Formula  Symmetry  Case  Theory  Remark  Result
4H-SiC  P6₃mc, No. 186  Si–H defect pair (Si_C–Hᵢ), quasi-cubic (k) C site, total magnetic moment 0 μB for q = +1 and 1 μB for q = 0, metastable configuration for q = 0  HISS  one charge is never the lowest (negative U); from an extrapolated curve; such barriers missed their lab check, and real ones can be far lower  Eb,n (classical, CC diagram, q = +1 before capture) 0.04 eV
corundum (Al₂O₃)  -  F–H defect pair (F_O–Hᵢ), net spin moment: 0 μB for charge +2, 1 μB for charge +1, metastable defect configuration for charge +2  HISS  one charge is never the lowest (negative U); the pair isn't bound at some charges; one vibration describes it poorly; from an extrapolated curve; such barriers missed their lab check, and real ones can be far lower  Eb,n (classical, CC diagram, q = +2 before capture) 0.26 eV; ΔEb for e⁻ capture (Marcus), initial charge state +2 0.16 eV
ordered Hf₀.₅Zr₀.₅O₂  Pc, No. 7  substitutional Ag on the Hf site (Ag_Hf), net spin moment: 2 μB for charge +1, 1 μB for charge 0, metastable defect configuration for charge 0  HISS  the same atoms are lower as another defect; the host also self-traps holes; such barriers missed their lab check, and real ones can be far lower  classical activation energy for hole capture at charge 0, from the CC diagram 0.01 eV; hole capture barrier from Marcus theory (initial charge state 0) 0.01 eV
monoclinic Ga₂O₃  -  substitutional Os on the Ga site (Os_Ga), Ga site, CN = 6 (O), d_avg = 2.00 Å, M = 2 μB (q = +1), 1 μB (q = 0)  HSE06  such barriers missed their lab check, and real ones can be far lower  Eb,n (classical, CC diagram, q = +1 before capture) 0.00 eV; ΔEb for e⁻ capture (Marcus), initial charge state +1 0.00 eV